## Bi at the Σ5 (001) twist grain boundary in bcc Mo, substituting on the most compressed Mo site, one solute atom per 0.99 nm²
r2SCAN results
remark: this method missed its lab check
segregation energy from a substitutional site in bulk Mo (negative if bound): -0.44 eV